First-principles data

BEEF-vdW (VASP, free layers: 2, layers: 4) run on +4%-strained iridium (111) surface with adsorbed O atoms finished: O adsorption energy at 1/4 ML coverage = -1.90 eV, work function change at 1/4 ML = 0.03 eV, frequency of the oxygen vibration normal to the surface at 1/4 ML coverage = 406 cm-1
the mean of r²SCAN and BEEF-vdW run on oxygen on Ti(0001) at -3% strain finished: O adsorption energy at 1/4 ML coverage = -6.02 eV, adsorption energy E_ads of the O added between 1/4 and 1/2 ML = -5.54 eV, incremental adsorption energy of O from 1/2 to 1 ML coverage = -4.69 eV, work function change at 1/4 ML = -0.18 eV, frequency of the oxygen vibration normal to the surface at 1/4 ML coverage = 469 cm-1, surface–subsurface layer swap energy with adsorbed O = 0.00 eV per atom
BEEF-vdW (Quantum ESPRESSO, free layers: 2, layers: 4) run on O* on the Pt monolayer of Pt/Os/Pd(111) with +3.5% applied strain finished: O adsorption energy at 1/4 ML coverage = -0.922 eV, adsorption energy E_ads of the O added between 1/4 and 1/2 ML = -0.566 eV, incremental adsorption energy of O from 1/2 to 1 ML coverage = 0.198 eV, frequency of the oxygen vibration normal to the surface at 1/4 ML coverage = 404 cm-1
HSE06 (VASP, free layers: 2, layers: 4) run on oxygen on Nb(110) finished: O adsorption energy at 1/4 ML coverage = -4.95 eV, work function change at 1/4 ML = -0.29 eV
PET-MAD (a learned potential) run on chemisorbed O on 1 ML Pt/Ta(110) finished: O adsorption energy at 1/4 ML coverage = -1.41 eV, adsorption energy E_ads of the O added between 1/4 and 1/2 ML = -0.963 eV, incremental adsorption energy of O from 1/2 to 1 ML coverage = 0.069 eV, frequency of the oxygen vibration normal to the surface at 1/4 ML coverage = 375 cm-1
PET-MAD (a learned potential) run on O adsorbed on a Pt/Ir/Pt(111) sandwich structure strained by +1% finished: O adsorption energy at 1/4 ML coverage = -2.15 eV, adsorption energy E_ads of the O added between 1/4 and 1/2 ML = -1.56 eV, incremental adsorption energy of O from 1/2 to 1 ML coverage = -0.559 eV, frequency of the oxygen vibration normal to the surface at 1/4 ML coverage = 446 cm-1
HSE06 (VASP) run on chemisorbed O on 1 ML Rh/Ru(0001) strained by +3% finished: O adsorption energy at 1/4 ML coverage = -2.09 eV, adsorption energy E_ads of the O added between 1/4 and 1/2 ML = -1.59 eV, incremental adsorption energy of O from 1/2 to 1 ML coverage = -0.893 eV, work function change at 1/4 ML = 0.48 eV
PET-MAD (a learned potential) run on O on Pt/Pt/W(110) (ε = -3.7%) finished: O adsorption energy at 1/4 ML coverage = -1.71 eV, adsorption energy E_ads of the O added between 1/4 and 1/2 ML = -1.29 eV, incremental adsorption energy of O from 1/2 to 1 ML coverage = 0.199 eV, frequency of the oxygen vibration normal to the surface at 1/4 ML coverage = 420 cm-1
BEEF-vdW (VASP) run on chemisorbed O on 1 ML Pd/Ru(0001) strained by +1.2% finished: O adsorption energy at 1/4 ML coverage = -0.753 eV, adsorption energy E_ads of the O added between 1/4 and 1/2 ML = 0.035 eV, work function change at 1/4 ML = 0.95 eV, frequency of the oxygen vibration normal to the surface at 1/4 ML coverage = 406 cm-1
PET-MAD (a learned potential) run on O adsorbed on a Ni/Cu/Ni(111) sandwich structure strained by +4.1% finished: O adsorption energy at 1/4 ML coverage = -3.96 eV, adsorption energy E_ads of the O added between 1/4 and 1/2 ML = -3.02 eV, incremental adsorption energy of O from 1/2 to 1 ML coverage = -1.36 eV, frequency of the oxygen vibration normal to the surface at 1/4 ML coverage = 503 cm-1
PET-MAD (a learned potential) run on O adsorbed on an Al/Rh/Al(111) sandwich structure strained by -4.5% finished: O adsorption energy at 1/4 ML coverage = -5.14 eV, adsorption energy E_ads of the O added between 1/4 and 1/2 ML = -5.59 eV, incremental adsorption energy of O from 1/2 to 1 ML coverage = -6.03 eV, frequency of the oxygen vibration normal to the surface at 1/4 ML coverage = 476 cm-1
PET-MAD (a learned potential) run on +0.6%-strained platinum (111) surface with adsorbed O atoms finished: O adsorption energy at 1/4 ML coverage = -2.15 eV, adsorption energy E_ads of the O added between 1/4 and 1/2 ML = -1.50 eV, incremental adsorption energy of O from 1/2 to 1 ML coverage = -0.383 eV, frequency of the oxygen vibration normal to the surface at 1/4 ML coverage = 447 cm-1
r²SCAN (our DFT code, free layers: 2, k points: 12, layers: 4, spin orbit: False) run on oxygen on a monolayer of Al on Ag on Pt(111) at -0.5% strain finished: O adsorption energy at 1/4 ML coverage = -4.35 eV, adsorption energy E_ads of the O added between 1/4 and 1/2 ML = -4.83 eV
BEEF-vdW (Quantum ESPRESSO) run on chemisorbed O on 1 ML Re/W(110) finished: O adsorption energy at 1/4 ML coverage = -3.35 eV, adsorption energy E_ads of the O added between 1/4 and 1/2 ML = -3.11 eV, incremental adsorption energy of O from 1/2 to 1 ML coverage = -2.59 eV, work function change at 1/4 ML = 0.33 eV, frequency of the oxygen vibration normal to the surface at 1/4 ML coverage = 484 cm-1
the mean of r²SCAN and BEEF-vdW run on O adsorbed on an Ir/Rh/Ir(111) sandwich structure strained by +1% finished: O adsorption energy at 1/4 ML coverage = -1.76 eV, work function change at 1/4 ML = 0.15 eV, surface–subsurface layer swap energy with adsorbed O = -0.18 eV per atom
r²SCAN (our DFT code, four layers) run on oxygen on Cu(111) at +2.7% strain finished: O adsorption energy at 1/4 ML coverage = -1.89 eV, adsorption energy E_ads of the O added between 1/4 and 1/2 ML = -0.66 eV, incremental adsorption energy of O from 1/2 to 1 ML coverage = 0.793 eV
PET-MAD (a learned potential) run on chemisorbed O on 1 ML Mg/Au(111) strained by +6% finished: O adsorption energy at 1/4 ML coverage = -5.29 eV, adsorption energy E_ads of the O added between 1/4 and 1/2 ML = -5.37 eV, incremental adsorption energy of O from 1/2 to 1 ML coverage = -4.80 eV, frequency of the oxygen vibration normal to the surface at 1/4 ML coverage = 324 cm-1
r²SCAN (VASP, free layers: 2, k points: 12, layers: 4) run on -3%-strained palladium (111) surface with adsorbed O atoms finished: O adsorption energy at 1/4 ML coverage = -1.33 eV, work function change at 1/4 ML = 0.50 eV
HSE06 (VASP) run on +2%-strained tantalum (110) surface with adsorbed O atoms finished: O adsorption energy at 1/4 ML coverage = -5.46 eV, work function change at 1/4 ML = -0.43 eV
the mean of r²SCAN and BEEF-vdW run on O adsorbed on an Al/Mo/Al(111) sandwich structure strained by +2% finished: O adsorption energy at 1/4 ML coverage = -4.24 eV, adsorption energy E_ads of the O added between 1/4 and 1/2 ML = -4.55 eV, work function change at 1/4 ML = -0.066 eV, frequency of the oxygen vibration normal to the surface at 1/4 ML coverage = 366 cm-1, surface–subsurface layer swap energy with adsorbed O = 0.99 eV per atom
r²SCAN (our DFT code, free layers: 2, k points: 12, layers: 6) run on +2.2%-strained scandium (0001) surface with adsorbed O atoms finished: O adsorption energy at 1/4 ML coverage = -6.90 eV, work function change at 1/4 ML = -0.05 eV
PET-MAD (a learned potential) run on oxygen on a monolayer of Li on Ir(111) finished: O adsorption energy at 1/4 ML coverage = -4.93 eV, adsorption energy E_ads of the O added between 1/4 and 1/2 ML = -4.57 eV, incremental adsorption energy of O from 1/2 to 1 ML coverage = 3.35 eV, frequency of the oxygen vibration normal to the surface at 1/4 ML coverage = 195 cm-1
PET-MAD (a learned potential) run on O* on the W(110)-supported V monolayer finished: O adsorption energy at 1/4 ML coverage = -6.31 eV, adsorption energy E_ads of the O added between 1/4 and 1/2 ML = -5.96 eV, incremental adsorption energy of O from 1/2 to 1 ML coverage = -5.03 eV, frequency of the oxygen vibration normal to the surface at 1/4 ML coverage = 497 cm-1
r²SCAN (VASP) run on oxygen on Fe(110) at -3.5% strain finished: O adsorption energy at 1/4 ML coverage = -3.60 eV, adsorption energy E_ads of the O added between 1/4 and 1/2 ML = -2.03 eV, incremental adsorption energy of O from 1/2 to 1 ML coverage = -1.18 eV, frequency of the oxygen vibration normal to the surface at 1/4 ML coverage = 489 cm-1
r²SCAN (our DFT code) run on O adlayer on a monolayer Tc film atop Pt on the Pd(111) substrate finished: O adsorption energy at 1/4 ML coverage = -3.78 eV, adsorption energy E_ads of the O added between 1/4 and 1/2 ML = -3.53 eV, incremental adsorption energy of O from 1/2 to 1 ML coverage = -3.13 eV, work function change at 1/4 ML = -0.20 eV, frequency of the oxygen vibration normal to the surface at 1/4 ML coverage = 490 cm-1
BEEF-vdW (Quantum ESPRESSO, free layers: 2, layers: 4) run on O* on the Pt monolayer of Pt/Os/Ti(0001) with -3% applied strain finished: O adsorption energy at 1/4 ML coverage = -0.86 eV, adsorption energy E_ads of the O added between 1/4 and 1/2 ML = -0.844 eV, incremental adsorption energy of O from 1/2 to 1 ML coverage = 0.836 eV, frequency of the oxygen vibration normal to the surface at 1/4 ML coverage = 441 cm-1
the mean of r²SCAN and BEEF-vdW run on O/Hf(0001) adsorption system finished: O adsorption energy at 1/4 ML coverage = -6.23 eV, adsorption energy E_ads of the O added between 1/4 and 1/2 ML = -6.05 eV, incremental adsorption energy of O from 1/2 to 1 ML coverage = -5.31 eV, work function change at 1/4 ML = -0.29 eV, frequency of the oxygen vibration normal to the surface at 1/4 ML coverage = 447 cm-1, surface–subsurface layer swap energy with adsorbed O = 0.00 eV per atom
PET-MAD (a learned potential) run on O adsorbed on a Cu/Ir/Cu(111) sandwich structure strained by +10% finished: O adsorption energy at 1/4 ML coverage = -3.02 eV, adsorption energy E_ads of the O added between 1/4 and 1/2 ML = -2.11 eV, incremental adsorption energy of O from 1/2 to 1 ML coverage = -0.941 eV, frequency of the oxygen vibration normal to the surface at 1/4 ML coverage = 431 cm-1
r²SCAN (our DFT code) run on oxygen on a monolayer of Re on Ir on Re(0001) finished: O adsorption energy at 1/4 ML coverage = -3.72 eV, adsorption energy E_ads of the O added between 1/4 and 1/2 ML = -3.62 eV, work function change at 1/4 ML = -0.17 eV, frequency of the oxygen vibration normal to the surface at 1/4 ML coverage = 536 cm-1
PET-MAD (a learned potential) run on chemisorbed O on 1 ML Ru/Ir(111) strained by +2% finished: O adsorption energy at 1/4 ML coverage = -3.92 eV, adsorption energy E_ads of the O added between 1/4 and 1/2 ML = -3.50 eV, incremental adsorption energy of O from 1/2 to 1 ML coverage = -2.57 eV, frequency of the oxygen vibration normal to the surface at 1/4 ML coverage = 503 cm-1
r²SCAN (VASP, free layers: 2, k points: 12, layers: 4) run on +1%-strained rhenium (0001) surface with adsorbed O atoms finished: O adsorption energy at 1/4 ML coverage = -3.79 eV, adsorption energy E_ads of the O added between 1/4 and 1/2 ML = -3.65 eV, work function change at 1/4 ML = 0.07 eV, frequency of the oxygen vibration normal to the surface at 1/4 ML coverage = 541 cm-1
PET-MAD (a learned potential) run on O adlayer on a monolayer Re film atop Pt on the Au(111) substrate finished: O adsorption energy at 1/4 ML coverage = -5.44 eV, adsorption energy E_ads of the O added between 1/4 and 1/2 ML = -5.02 eV, incremental adsorption energy of O from 1/2 to 1 ML coverage = -3.08 eV, frequency of the oxygen vibration normal to the surface at 1/4 ML coverage = 400 cm-1